{"compound": "polar orthorhombic (Pca21) Hf0.5Zr0.5O2 with Si on 6.25% of the cation sites", "system": "(111) film at 0% biaxial strain, one quasi-random Hf15Zr15Si2O64 cell", "method": "r2SCAN+rVV10", "effective coordination number of Si": 4.9, "mean bond length at Si sites [Å]": 1.737, "effective coordination number of Hf": 6.4, "mean bond length at Hf sites [Å]": 2.116, "effective coordination number of Zr": 6.5, "mean bond length at Zr sites [Å]": 2.132}